Computed values

## Zn₆AsP₂Br₃ (P2, no. 3)
HSEsol results
calculated band gap Eg: 1.17 eV

## Ba3CdF8 (Pm)
PBEsol results
calculated max. energy gap near EF: 4.688 eV
calculated ε(lowest unoccupied) − ε(highest occupied): 4.688 eV